Computed values

HfO2 (monoclinic, P21/c), epitaxially strained to the (001) plane of the polar phase at 0% biaxial strain, in its own lowest-energy orientation; LDA (remark: not checked against measurements); mean static dielectric constant at fixed strain 17.5; out-of-plane static dielectric constant (constant strain, long axis parallel to the film normal, twofold axis perpendicular to it) 14.5; average ion-clamped dielectric constant ε∞ 5.01; smallest principal value of εr^S (static) 14.2; intermediate principal static κ at fixed strain 18.5; largest principal static dielectric constant at fixed strain 19.7
MnP-type nickel monosilicide, Si-on-Ni antisite defect; GGA-PBEsol (remark: not checked against measurements); relaxation volume 5.1 Å^3; strain derivative of the formation energy under tensile biaxial strain in the (001) plane -116 meV/%; ∂E_form/∂ε for [100] uniaxial loading with free lateral relaxation, tensile strain positive 23 meV/%
beta-gallium oxide in C2/m, C-C pair (C_O–C_O), charge +2, at a 3-fold site of O, C1 symmetry, atom: the other of the defect's two C, with 1 C and 1 Ga as neighbours; r²SCAN; valence angle ∠(C–C–Ga) 137 °
elementary step *SiCl → *Cl + *Si on Rh(111); RPBE//rev-vdW-DF2 (remark: not checked against measurements); ΔrE for separately adsorbed species 0.49 eV
amorphous In-Zn-O with In:Zn = 1:1, Zn atom (bonded to 5 O at 1.98 to 2.30 Å), pristine, quenched model 2; HSE06 on r2SCAN geometries (remark: such values missed their lab check; a learned potential made the glass; the sign means little, as η is near 1); ⁶⁷Zn quadrupolar coupling constant C_Q -15.0 MHz
Ru (ruthenium) in P6_3/mmc, N interstitial; GGA-PBEsol (remark: not checked against measurements); formation energy relative to the most stable N site 0.00 eV
gadolinium–scandium co-doped tetragonal HfO2 (P42/nmc), on 6.25% and 6.25% of cation sites respectively, with 3.12% of O sites vacant as compensation, zero external stress, random alloy modelled by one Hf28Gd2Sc2O62 SQS; HSE (remark: not checked against measurements; the tetragonal cell is distorted, and is tetragonal only on average); average ion-clamped dielectric constant ε∞ 4.36
cyclo[CH(CH2CH3)CH2CH2CH2CH2]* + * → cyclo[C(CH2CH3)CH2CH2CH2CH2]* + H* over Mo(110); harmonic transition-state theory on rev-vdW-DF2 (remark: this method missed its lab check on barriers); log10 of the forward rate constant in s⁻¹ at 200 °C 5.2; log10 of the forward rate constant in s⁻¹ at 300 °C 6.4; log10 of the forward rate constant in s⁻¹ at 400 °C 7.2; log10 kb (s⁻¹ per site, unit coverages) at 300 °C 3.9; log10 of the reactive uptake coefficient per gas-surface collision at T = 300 °C -3.6
one H atom on defective freestanding ML 1H-WS2 (single S vacancy in the top plane), where it lands from above; HSE06-D3(BJ) on r2SCAN+rVV10 geometries; total magnetic moment μ_tot (spin contribution) 1 μB; calculated Eg at Γ (80-atom periodic sheet) 1.10 eV
hydroxylated bixbyite In2O3(111), with 3.4 bridging OH per nm², band of the antisymmetric Hf-Cl stretch of Cl bonded to Hf (mixed with the skeletal bend at In bonded to six O; antisymmetric In-O stretch of OH bonded to three In; the lower in wavenumber of 2 such; one mode per cell) at the reacting site after the step O-H* + HfCl4 → O-HfCl3* + HCl, 1.8 nm² cell; rev-vdW-DF2 (remark: not checked against measurements; noisy force constants; the product may have lower forms; less sure, as it couples to atoms that were held); infrared band strength per cell for out-of-plane polarisation 1.0 km/mol
bare CoSi2(111), ending in a Si-Co-Si trilayer, surface Co atom (bonded to 7 Si, and to W of the adsorbate; 0.6 Å below the adsorbate-free surface's top heavy atom) beside reacted W(CO)6 (split into C5O5W (on Co and Si) and CO (on Co)), coverage 0.91 per nm²; r2SCAN on r2SCAN+rVV10 geometries (remark: other products may be lower); Bader effective charge of cobalt in the ground state -1.24 e; net Bader charge of the core-ionized cobalt atom, core-hole charge included -0.91 e
rhombohedral barium titanate; LDA (remark: this method missed its lab check); calculated band gap 2.1 eV; vs observed: BaTiO3 (P4mm): band gap = 3.1 eV (single crystal)
gas-phase oxidative addition Pt(acac)2 + H2 → PtH2(acac)2, acac: acetylacetonate; r2SCAN-D4//ωB97X-D3(BJ) (remark: the same calculation in ωB97M-V missed its lab check on transition metals' reaction enthalpies); molar reaction enthalpy ΔrH at T = 298 K -10.1 kJ mol⁻¹
α-cristobalite SiO2(101) with 4.9 single silanols per nm², band of the O-H stretch of weakly hydrogen-bonded OH bonded to Si (the lower in wavenumber of 2 such; one mode per cell) at the reacting site after the step O-H* + HfCl4 → O-HfCl3* + HCl, 1.6 nm² cell; r2SCAN+rVV10 (remark: such values missed their lab check in r2SCAN+rVV10; the product may have lower forms; rough for a hydrogen-bonded group); anharmonic vibrational frequency in the Morse approximation 3417 cm-1
gas-phase dissociation SnHMe → SnMe + H; r2SCAN-D4//ωB97X-D3(BJ) (remark: not checked against measurements); 0 K bond dissociation energy 2.53 eV
process e⁻ + XeF2 → XeF⁻ + F (DEA, gas phase, product anion as loosely associated fragments); CCSD(T)//ωB97X-D3(BJ) (remark: not checked against measurements); thermodynamic threshold energy at 0 K -0.97 eV
cyclo[CH2CH2CHCHCH] adsorbed on Si-terminated TiSi(210) (axes b < c < a); RPBE//rev-vdW-DF2 (remark: the same calculation in rev-vdW-DF2 missed its lab check); formation energy w.r.t. CH4(g) + H2(g) 6.22 eV
4-cation-layer rutile (P42/mnm) TiO2(110) slab in vacuum, 2 adsorbed HF per face in a 2×1 cell (38 Å²); LDA on r2SCAN+rVV10 geometries (remark: not checked against measurements; sensitive to the arrangement of H); magnitude of the vacuum-level offset between the two faces 0.00 eV
CF2C(O)CHC(CF3)O/Cu(111); rev-vdW-DF2; d_min(O–Cu), adsorbate O to surface Cu 2.00 Å; d_min(C–Cu), adsorbate C to surface Cu 2.02 Å; largest O-C bond length inside the adsorbate 1.27 Å; maximum C–C bond distance in the adsorbate 1.55 Å; largest C-F bond length inside the adsorbate 1.38 Å
amorphous indium gallium zinc oxide with an atomic ratio of In:Ga:Zn = 4:2:3, O atom (bonded to 3 In and 1 Zn; 3.54 Å from the defect) at interstitial H (charge +1; as a hydroxyl; nearest metals Zn at 2.2 Å, Zn at 2.6 Å, In at 2.6 Å, In at 2.7 Å and In at 2.8 Å); r²SCAN (remark: such values missed their lab check; a learned potential made the glass); ¹⁷O quadrupole coupling C_Q (eQV_zz/h) 2.16 MHz; ηQ 0.69
substitutional Hf on an Zn site with added H near the amorphous Al2O3/amorphous InGaZn4O7 interface, 2.3 Å deep in a-InGaZn4O7, measured from interface 1; HISS (remark: one site in one model; not checked against measurements); ΔE of the passivation reaction with H2 molecules as reference, EF = midgap of a-InGaZn4O7 (ΔE < 0 exothermic) -1.17 eV
gaseous Ta(NEt2), name: (diethylamido)tantalum; ωB97M-V//ωB97X-D3(BJ); energy of the relaxed anion relative to the anion at the neutral geometry -0.06 eV
two-atom system of uncharged Na and Cl in free space, pair energy minus the sum of the isolated-atom energies, lowest state found; scalar-relativistic PBE0 (remark: not checked against measurements); energy relative to the separated atoms at R = 0.9 Å 68.14 eV; energy relative to the separated atoms at R = 1 Å 46.16 eV; energy relative to the separated atoms at R = 1.1 Å 32.25 eV; energy relative to the separated atoms at R = 1.2 Å 22.63 eV; energy relative to the separated atoms at R = 1.3 Å 15.36 eV; energy relative to the separated atoms at R = 1.4 Å 9.679 eV
Ni2Si (dinickel silicide) in Pnma, nickel-on-silicon-site plus silicon monovacancy pair; r²SCAN (remark: not checked against measurements; uses lower magnetic states in which it wasn't relaxed); binding energy (energy cost of separating the pair) for Si vacancy and Ni on Si's site -0.03 eV